At the r2SCAN+rVV10 level, rhombohedral TiSnO3 (R-3c) shows a formation enthalpy of -2.43 eV/atom.